- FeTi2S4 (C2/m), (001) surface, 15.2 Å film: MACE-MPA-0 (machine-learned potential) surface energy γ 1.28 J/m²
- marcasite-type RuSb2 (Pnnm, #58), tin on the antimony site (Sn(Sb)), Sn doping level: 12.5%: GGA-PBE cell length a 6.079 Å, b lattice parameter 6.716 Å, unit-cell edge length c 3.219 Å, mean dopant-site bond length (CN = 6) 2.918 Å, per-atom volume change ΔV/V0 0.459 %
- monoclinic Cd3MgO6Zn2 (Cm, #8): GGA-PBEsol mean Zn–neighbor distance (4 nearest neighbors) 1.988 Å, mean Cd–neighbor distance (4 nearest neighbors) 2.200 Å
- monoclinic Ge3N8Si3 (Pm, #6): MACE-MPA-0 (machine-learned potential) atomic volume 11.6 Å³/atom